Simulation summary

[r2SCAN ΔSCF on r2SCAN+rVV10 geometries] bare Pt(111), surface Pt atom (bonded to 9 Pt, and to I of the adsorbate; level with the adsorbate-free surface's top heavy atom; one of 6 alike) beside reacted SiH2I2 (split into SiH (on Pt), H (on Pt) and 2 × I (on Pt)), coverage 0.94 per nm² (remark: its lab check passed, but had no case like this; other products may be lower): Pt 4f7/2 core-level binding energy (CLBE, Fermi-level reference, aligned to one measured peak) = 71.00 eV, XPS chemical shift of Pt 4f7/2 from the substrate component = -0.06 eV, Pt 4f7/2 CLS in the initial-state approximation, relative to the substrate peak = -0.20 eV, Pt 4f7/2 core-level shift from the substrate line (final-state part only) = 0.14 eV